First-principles data

La2RuGa6 (space group Fm-3m) by r²SCAN -> mean Bader charge (La) 1.39 e, mean Bader charge (Ru) -0.69 e, mean Bader charge (Ga) -0.35 e
ScMgPd4Ga2 (space group R-3m, rhombohedral) by r²SCAN -> mean Bader charge (Sc) 1.63 e, mean Bader charge (Mg) 1.61 e, mean Bader charge (Pd) -0.94 e, mean Bader charge (Ga) 0.26 e
CeZr2F11 (space group Ibam) by r2SCAN+U -> mean Bader charge (Ce) 2.44 e, mean Bader charge (Zr) 2.92 e, mean Bader charge (F) -0.75 e
MnNiPtZn (space group I-4m2) by r²SCAN -> mean Bader charge (Mn) 0.87 e, mean Bader charge (Ni) -0.11 e, mean Bader charge (Pt) -1.14 e, mean Bader charge (Zn) 0.38 e
LiTl3Cl6 (space group P2_1/c, monoclinic) by r2SCAN+rVV10 -> mean Bader charge (Li) 0.92 e, mean Bader charge (Tl) 0.99 e, mean Bader charge (Cl) -0.65 e
La6Ge2SbSe3 (space group C2/m, monoclinic) by r2SCAN+rVV10 -> mean Bader charge (La) 1.60 e, mean Bader charge (Ge) -1.87 e, mean Bader charge (Sb) -1.62 e, mean Bader charge (Se) -1.40 e
LaIn2Bi (space group P4/mmm, tetragonal) by r2SCAN+rVV10 -> mean Bader charge (La) 1.31 e, mean Bader charge (In) -0.27 e, mean Bader charge (Bi) -0.77 e
La4As2Cl3 (space group P-3m1, trigonal) by r2SCAN+rVV10 -> mean Bader charge (La) 1.58 e, mean Bader charge (As) -1.85 e, mean Bader charge (Cl) -0.87 e
SnBrCl (space group Pnma) by r2SCAN+rVV10 -> mean Bader charge (Sn) 1.27 e, mean Bader charge (Br) -0.59 e, mean Bader charge (Cl) -0.68 e
Ca3SnCl8 (space group R-3m) by r2SCAN+rVV10 -> mean Bader charge (Ca) 1.60 e, mean Bader charge (Sn) 1.35 e, mean Bader charge (Cl) -0.77 e
RuPt (space group Pmmn) by r²SCAN -> mean Bader charge (Ru) 0.27 e, mean Bader charge (Pt) -0.27 e
Ba8Rh2Pd (space group C2/m) by r²SCAN -> mean Bader charge (Ba) 0.76 e, mean Bader charge (Rh) -1.81 e, mean Bader charge (Pd) -1.61 e
Th3BSe2 (space group C2/m, monoclinic) by r2SCAN+rVV10 -> mean Bader charge (Th) 1.70 e, mean Bader charge (B) -2.22 e, mean Bader charge (Se) -1.45 e
Nd2ScSi2 (space group P4/mbm, tetragonal) by r²SCAN -> mean Bader charge (Nd) 1.22 e, mean Bader charge (Sc) 0.95 e, mean Bader charge (Si) -1.70 e
C16H12F3NO4S (space group P-1, triclinic) by r2SCAN+rVV10 -> mean Bader charge (C) 0.28 e, mean Bader charge (H) 0.08 e, mean Bader charge (O) -1.27 e, mean Bader charge (N) -1.33 e, mean Bader charge (S) 3.00 e, mean Bader charge (F) -0.68 e
WPd6Au (space group P4/mmm, tetragonal) by r²SCAN -> mean Bader charge (W) 1.22 e, mean Bader charge (Pd) -0.16 e, mean Bader charge (Au) -0.25 e
Rb3AuBrCl (space group P2_1/m, monoclinic) by r2SCAN+rVV10 -> mean Bader charge (Rb) 0.82 e, mean Bader charge (Au) -0.80 e, mean Bader charge (Br) -0.82 e, mean Bader charge (Cl) -0.86 e
Cs2NaZrBr6 (space group Fm-3m, cubic) by r2SCAN+rVV10 -> mean Bader charge (Cs) 0.87 e, mean Bader charge (Na) 0.87 e, mean Bader charge (Zr) 1.93 e, mean Bader charge (Br) -0.76 e
CsAcSe2 (space group R-3m, rhombohedral) by r2SCAN+rVV10 -> mean Bader charge (Cs) 0.78 e, mean Bader charge (Ac) 2.01 e, mean Bader charge (Se) -1.39 e
AgSbSe2 (space group R-3m) by r²SCAN -> mean Bader charge (Ag) 0.40 e, mean Bader charge (Sb) 0.99 e, mean Bader charge (Se) -0.69 e
CsLuHgTe3 (space group Cmcm, orthorhombic) by r2SCAN+rVV10 -> mean Bader charge (Cs) 0.78 e, mean Bader charge (Lu) 1.84 e, mean Bader charge (Hg) 0.02 e, mean Bader charge (Te) -0.88 e
C2H7N3S (space group P21/c) by r2SCAN+rVV10 -> mean Bader charge (C) 0.62 e, mean Bader charge (H) 0.28 e, mean Bader charge (N) -0.99 e, mean Bader charge (S) -0.21 e
Na2NpTe3 (space group C2/m, monoclinic) by r2SCAN+rVV10 -> mean Bader charge (Na) 0.85 e, mean Bader charge (Np) 1.73 e, mean Bader charge (Te) -1.15 e
Sc3RhPdPtGa3 (space group P-6, hexagonal) by r²SCAN -> mean Bader charge (Sc) 1.61 e, mean Bader charge (Rh) -1.20 e, mean Bader charge (Pd) -1.45 e, mean Bader charge (Pt) -1.85 e, mean Bader charge (Ga) -0.11 e